First-principles data

## rhombohedral BaTiO3 (R3m), Nb on Ba's site
DD-RSH-CAM results
E_ZPL (hole capture, initial charge +2): 3.02 eV
relaxation energy E_rel (hole capture, initial charge +2): 1.23 eV
mean energy of the phonons coupled to hole capture by a centre of charge +2: 61 meV
classical nonradiative hole-trapping barrier (defect charge +2 before capture): 0.66 eV
free-to-bound emission peak (radiative hole capture, initial q = +2): 1.79 eV
emission FWHM at 300 K for hole capture in charge state +2: 0.71 eV

## monoclinic Al7BN8 (Cm, monoclinic), Cd_{B} defect, an ordered alloy
DD-RSH-CAM results
remark: a charge may not be stable; this method missed its lab check on levels
zero-phonon line (ZPL) for electron capture at q = 0: 4.67 eV
lattice relaxation energy for electron capture by the 0 charge state: 0.71 eV
average phonon energy for electron capture in charge state 0: 78 meV
lower bound on the Huang–Rhys factor S for electron capture in charge state 0: 9.1
classical barrier for electron capture by multiphonon emission at a center of charge 0: 5.56 eV
peak emission energy Eem for electron capture at charge 0 (if radiative): 3.97 eV